DFT results

Q: What does PBE give for BiSb3Se2Te4 in Cm (remark: doubtful: the gap is so narrow that the bands may be inverted)?
A: The electron effective mass is 0.11 m_e.